Calculated properties

Task: estimate the r2SCAN+U+rVV10 result for RbBiCuCl6 (space group C2).
Answer: sizes of spin moments (with spin-orbit coupling, Cu) 0.61 μB and net spin moment (with spin-orbit coupling) 1.00 μB per formula unit

Q: What does DFT (r2SCAN) give for Ni2Ca3 (space group R-3)?
A: The width of hyperbolic range is 0.00 eV and the mean interband ε2 from 800 to 2500 nm is 34.

Q: What does DFT (r2SCAN) give for CuPd6Sb (space group C2/m)?
A: The unscreened plasma energy of free electrons is 4.64 eV, the least unscreened plasma energy over polarisations is 4.14 eV, the plasmonic quality −ε1/ε2 at 633 nm is 0.47, the sunlight absorbed by an opaque piece is 35 %, the daylight through a 10 nm film is 24 % and the width of hyperbolic range is 0.00 eV.

Q: What does DFT (r2SCAN) give for YLaO2Se (space group P2_1/m)?
A: The elastic constant (C46) is -9.1 GPa.

Task: estimate the r2SCAN+rVV10 shifted to the HSE06 gap result for Ca2SeCl2 (space group R-3m).
Answer: onset of direct absorption at 1 per μm 4.99 eV, theoretical onset above band gap 0.65 eV, onset of direct absorption at 10 per μm 5.03 eV, direct absorption at 589 nm 0.00 per μm and efficiency of an ideal solar cell 0.5 μm thick by direct absorption 0.0 %

Q: What does DFT (r2SCAN) give for Au5Ge (space group C2)?
A: The colour CIELAB (L*) is 86, the colour CIELAB (a*) is -2, the colour CIELAB (b*) is 10 and the colour CIELAB (C*) is 10.

Task: estimate the r2SCAN+U result for Ti6Cr2O15 (space group P-1).
Answer: distance to the next valence band of its spin 0.24 eV

Q: What does r2SCAN with spin–orbit coupling give for Li2Mg2Si4O11 (space group P-1)?
A: The valence spin splitting is 0.00 meV, the valence spin splitting coefficient α is 0.00 eV Å, the conduction spin splitting is 0.00 meV and the conduction spin splitting coefficient α is 0.00 eV Å.

Task: estimate the DFT (r2SCAN) result for Rh7Ni3 (space group P-1).
Answer: nearest neighbours (Ni–Rh) 2.57 Å and nearest neighbours (Rh–Rh) 2.59 Å

Q: What does DFT (r2SCAN) give for Hf2ZnN (space group P63/mmc)?
A: The energy of formation is -1.0 eV/atom.

Q: What does DFT (r2SCAN) give for the 99Ru Mössbauer spectrum of Sc2RuIn3 (space group P63/mmc)?
A: The isomer shift against Ru metal (Ru) is -0.55 mm/s, the quadrupole coupling (Ru) is -0.13 mm/s, the field gradient Vzz (Ru) is -1.71 ×10²¹ V/m² and the field gradient's asymmetry (Ru) is 0.00.

Task: estimate the r2SCAN+rVV10 result for Ba2Al2Sb3 (space group C2/m).
Answer: states at the Fermi level per eV per atom of its element (Ba 5d) 0.18, states at the Fermi level per eV per atom of its element (Al 3p) 0.12, states at the Fermi level per eV per atom of its element (Sb 5s) 0.021 and states at the Fermi level per eV per atom of its element (Sb 5p) 0.15

Task: estimate the hybrid DFT (HSE06) result for Rh3GaLi4O8 (space group R-3m).
Answer: theoretical band gap 3.4 eV

Q: What does DFT (r2SCAN) give for InGa2 (space group I4/mmm)?
A: The absorption of a small sphere in water (400 to 700 nm) is 2.5 μm²/μm³ and the absorption of a small sphere in water (700 to 1350 nm) is 0.82 μm²/μm³.

Q: What does r2SCAN+rVV10 give for InMgNaCl6 (space group P-31c)?
A: The quadrupole coupling size (Mg) is 0.321 MHz, the highest NQR line (Mg) is 0.096 MHz, the field gradient Vzz (In) is 0.80 ×10²¹ V/m², the field gradient's asymmetry (In) is 0.00, the quadrupole coupling size (In) is 14.9 MHz and the highest NQR line (In) is 2.48 MHz.

Q: What does r2SCAN with spin–orbit coupling give for CdK2HBr5 (space group Cmc2_1)?
A: The valence spin splitting is 0.00 meV, the valence spin splitting coefficient α is 0.08 eV Å and the conduction spin splitting is 0.00 meV.

Q: What does DFT (r2SCAN) give for Cd2Fr2O3 (space group C2/m)?
A: The mean Bader charge (Fr) is 0.81 e, the mean Bader charge (Cd) is 1.10 e and the mean Bader charge (O) is -1.28 e.

Task: estimate the r2SCAN+rVV10 result for OsAg2CsBr8 (space group P-1).
Answer: sizes of spin moments (with spin-orbit coupling, Os) 1.25 μB

Task: estimate the r2SCAN+rVV10 shifted to the HSE06 gap result for KRbSeS (space group P3m1).
Answer: refractive index at long wavelengths 1.85, electronic permittivity 3.41, refractive index at 589 nm 1.91, birefringence at long wavelengths 0.301, birefringence at 589 nm 0.343 and onset of direct absorption at 1 per μm 2.61 eV

Task: estimate the r2SCAN+rVV10 result for SnCdAg2SeS3 (space group Cm).
Answer: shear modulus 12.7 GPa, Young's modulus 35.6 GPa, Poisson ratio 0.40, density 5.18 g/cm³, hydrostatic bulk modulus 57.4 GPa and universal anisotropy index 1.2

Q: What does DFT (r2SCAN) give for Ta2CrSe4 (space group C2/m)?
A: The theoretical band gap is 0.0 eV.

Q: What does DFT (r2SCAN) give for BaAg3 (space group Pmmn)?
A: The energy of formation is -0.2 eV/atom.

Q: What does DFT (r2SCAN) give for RhNi3V (space group Cm)?
A: The nearest neighbours (Ni–Ni) is 2.48 Å, the nearest neighbours (V–Ni) is 2.48 Å and the nearest neighbours (V–Rh) is 2.51 Å.

Q: What does DFT (r2SCAN) give for NH4AgCl3 (space group P-4m2)?
A: The interband ε2 (3 eV) is 0.12 and the interband ε2 (5 eV) is 0.04.